Task: estimate the PET-OMat-S (machine-learned potential) result for Ag₂NiGeO₄ (space group Pmm2) (-2% biaxial strain parallel to (001)) (remark: doubtful: it relaxed to a cell whose proportions differ from the given one's by over 8%).
Answer: atomic volume 11.8 Å³ per atom

Task: estimate the PET-OMAD-S (machine-learned potential) result for B3 aluminium arsenide ((110)-plane biaxial strain: -4.5%, cell clamped out of plane).
Answer: strain energy E_s 52.13 meV per atom and mean in-plane normal stress in the tension-positive convention -8.882 GPa

Q: What does PET-MAD-S 1.6 (machine-learned potential) give for ordered Zr₀.₅Ti₀.₅N (space group P-6m2) ((0001)-plane biaxial strain: +1.5%, cell clamped out of plane)?
A: The strain energy E_s is 9.229 meV per atom and the mean in-plane normal stress in the tension-positive convention is 8.754 GPa.

Q: What does EAM (force field) give for Fe2Ni (space group P-3m1) (+2% biaxial strain in the (0001) plane, other dimensions held)?
A: The strain energy E_s is 9.029 meV per atom and the mean in-plane normal stress in the tension-positive convention is 5.936 GPa.

Task: estimate the optB88-vdW result for Hf2Ta3C5 (space group R-3m).
Answer: atomic volume 11.7 Å³ per atom

Q: What does PBE give for LaCuOSe (lanthanum copper oxyselenide) (space group P4/nmm) (lattice parameters set to LaCuOTe values)?
A: The avg. NN distance r_NN is 2.514 Å and the mean distance d_avg of the 4 nearest atoms from the Se site is 2.601 Å.

Task: estimate the PBE result for wolframite-type scandium orthotantalate (-4.5% biaxial strain parallel to (001)).
Answer: computed band-gap energy 4.03 eV

Task: estimate the PBEsol result for the indium aluminum arsenide In₂AlAs₃ (space group I-4m2) (remark: without LO-TO splitting).
Answer: highest phonon wavenumber at q = 0 (without LO–TO splitting) 342 cm⁻¹

Q: What does PBEsol give for L12 NbCo3 (space group Pm-3m) (-3% biaxial strain in the (001) plane)?
A: The electronic density of states near the Fermi level (within about 0.2 eV) is 0.960 states/eV per atom, the avg. Fermi velocity v_F is 2.717 10⁵ m/s, the strain energy E_s is 29.18 meV per atom and the mean in-plane normal stress in the tension-positive convention is -14.01 GPa.

Task: estimate the r2SCAN result for MnGeO₃ (manganese metagermanate) (space group R3c).
Answer: computed minimum direct band gap 0.472 eV

Q: What does PBEsol give for the vanadium niobium tantalum oxide VNb₂TaO₈ (space group P2/m) (-1% biaxial strain parallel to (100))?
A: The electronic density of states near the Fermi level (within about 0.4 eV) is 0.444 states/eV per atom, the spin polarization ratio near the Fermi energy is 33.29 %, the highest spin moment of any atom is 1.691 μB, the strain energy E_s is 1.482 meV per atom and the mean in-plane normal stress in the tension-positive convention is -2.160 GPa.

Task: estimate the PBE result for La4MgOS6 (space group P63mc).
Answer: crystallographic density D_x 4.843 g/cm³, avg. NN distance r_NN 2.560 Å, lattice parameter a 9.552 Å, cell parameter along the c axis 6.841 Å and mean distance d_avg of the 3 nearest atoms from the Mg site 2.573 Å